Relaxed structures from a DFT study of interstitial Mo in InAl7N8 (Cm)

They can include metastable forms and reference structures, such as a clean host or a free molecule. Learned potentials proposed many of the starting structures, and made any amorphous part.

A periodic cell (Al28In4MoN32, charge +3, net moment 1 μB), relaxed in DD-RSH-CAM:
65
Lattice="-5.0701 6.3149 5.4776 5.0701 6.3149 -5.4776 -5.1002 6.3149 -5.4806" pbc="T T T"
Al -0.152 11.226 -8.083
N -0.623 9.472 -7.513
Al -2.577 9.472 -7.3
Al -2.525 12.687 -7.275
N -0.61 12.731 -7.223
N -2.954 6.315 -5.464
N 1.965 6.346 -5.463
N -3.115 9.472 -5.465
In 0.042 9.472 -5.485
N 2.137 9.472 -5.465
In -5.052 12.637 -5.485
N -2.954 12.629 -5.464
Al 0.043 6.332 -5.417
Al -5.077 9.472 -5.427
N -2.839 15.787 -5.346
Al -2.513 7.897 -4.554
Al -2.513 11.047 -4.554
N -0.639 7.785 -4.495
Al 2.576 7.918 -4.509
N -5.723 7.991 -4.475
N -5.723 10.953 -4.475
N -0.639 11.159 -4.495
Al -2.318 14.073 -4.532
N -5.768 14.318 -4.426
N -5.768 17.256 -4.425
Mo -4.228 15.786 -3.943
N -3.189 4.698 -2.759
N -3.195 7.874 -2.758
N -3.195 11.07 -2.758
N -3.189 14.246 -2.759
Al 0.051 4.759 -2.668
N 1.963 4.773 -2.667
Al -5.091 7.93 -2.743
Al -0.012 7.88 -2.746
N 1.906 7.904 -2.696
Al -5.091 11.015 -2.743
Al -0.012 11.065 -2.746
Al -5.223 14.034 -2.605
N -0.695 6.321 -1.953
N -5.741 9.472 -1.954
Al -2.606 9.472 -2.007
N -0.695 12.624 -1.953
N -0.691 9.472 -1.929
Al -2.416 3.157 -1.762
N -0.529 3.157 -1.803
Al -2.573 6.33 -1.833
Al -7.633 9.472 -1.82
Al -7.595 12.572 -1.797
Al -2.572 12.615 -1.833
N -5.68 12.529 -1.745
Al -0.924 9.472 -0.128
N -3.105 6.283 0.015
In -5.037 9.472 -0.013
N -2.829 9.472 -0.023
In -10.122 12.622 -0.007
Al -5.027 6.298 0.061
Al -7.388 11.186 0.945
Al -2.494 4.712 0.968
N -5.557 7.77 1.044
Al -2.599 7.81 1.007
Al -2.599 11.135 1.007
N -5.557 11.174 1.044
N -3.164 4.726 2.782
Al -5.019 7.871 2.81
N -3.107 7.857 2.81

A periodic cell (Al28In4MoN32, charge +3, net moment 3 μB), relaxed in DD-RSH-CAM with forces of up to 0.16 eV/Å left:
65
Lattice="-5.0701 6.3149 5.4776 5.0701 6.3149 -5.4776 -5.1002 6.3149 -5.4806" pbc="T T T"
Al -0.175 11.236 -8.066
N -0.635 9.472 -7.511
Al -2.588 9.472 -7.297
Al -2.531 12.698 -7.272
Al -2.573 15.787 -7.275
N -0.615 12.741 -7.221
N -2.95 6.307 -5.464
N 1.966 6.348 -5.466
N -3.112 9.472 -5.462
In 0.05 9.472 -5.483
N 2.142 9.472 -5.461
In -5.047 12.642 -5.485
N -2.95 12.638 -5.463
Al 0.043 6.328 -5.413
Al -5.072 9.472 -5.423
N -2.816 15.787 -5.362
Al -2.512 7.888 -4.556
Al -2.512 11.056 -4.556
Al -2.318 14.111 -4.556
N -0.637 7.787 -4.501
Al 2.578 7.917 -4.506
N -5.721 7.988 -4.477
N -5.721 10.956 -4.477
N -0.637 11.157 -4.501
N -5.765 14.322 -4.433
N -5.765 17.253 -4.433
Mo -4.259 15.788 -3.87
N -3.189 4.697 -2.759
N -3.193 7.871 -2.761
Al -0.01 7.88 -2.751
N -3.193 11.073 -2.761
Al -0.01 11.065 -2.751
N -3.189 14.248 -2.759
Al 0.054 4.76 -2.668
N 1.97 4.777 -2.668
Al -5.089 7.933 -2.746
N 1.905 7.906 -2.699
Al -5.089 11.011 -2.746
Al -5.245 14.023 -2.588
N -0.69 6.322 -1.953
N -5.738 9.472 -1.965
Al -2.608 9.472 -2.015
N -0.69 12.623 -1.953
N -0.691 9.472 -1.934
N -0.523 3.157 -1.8
Al -2.566 6.33 -1.835
Al -7.601 12.561 -1.795
Al -2.567 12.615 -1.835
Al -2.403 3.157 -1.75
N -5.685 12.518 -1.743
Al -0.937 9.472 -0.139
N -3.104 6.282 0.012
In -5.051 9.472 -0.021
N -2.834 9.472 -0.026
In -10.117 12.617 -0.008
Al -5.027 6.301 0.065
Al -7.388 11.149 0.922
Al -2.492 4.713 0.972
N -5.549 7.77 1.048
Al -2.605 7.811 1.002
Al -2.605 11.134 1.002
N -5.549 11.175 1.048
N -3.165 4.724 2.778
Al -5.016 7.869 2.81
N -3.101 7.852 2.81
